Simulation summary

gaseous SiH2MeCl⁻, doublet, anion of: chloro(methyl)silane by ωB97X-D3(BJ) (remark: the ion is at best metastable) => zero-point energy 1.417 eV, lowest harmonic wavenumber 98 cm-1, highest harmonic wavenumber 3148 cm-1